Simulation summary

1. alpha-Al2O3 in R-3c, C on Al's site next to Si on Al's site, charge +1, spin 1/2, about C3 symmetry, nucleus: Al with 6 O at 1.88 to 1.96 Å, 2.76 Å from the atom with the most spin: hybrid DFT (HSE06) (remark: the isotropic part lacks core polarization) principal ²⁷Al hyperfine coupling of smallest magnitude -3.71 MHz, principal ²⁷Al hyperfine coupling of second-largest magnitude -8.32 MHz, principal ²⁷Al hyperfine coupling of largest magnitude -8.32 MHz
2. AlN (aluminum nitride), (Ti(Al)–Li(Al)) defect complex, charge +1, spin 1, about C1 symmetry, nucleus: Al with 4 N at 1.87 to 1.89 Å, 1.89 Å from the atom with the most spin: hybrid DFT (HSE06) (remark: the ground state is unsure; the isotropic part lacks core polarization) principal ²⁷Al hyperfine coupling of smallest magnitude -13.0 MHz, principal ²⁷Al hyperfine coupling of second-largest magnitude -15.1 MHz, principal ²⁷Al hyperfine coupling of largest magnitude -15.6 MHz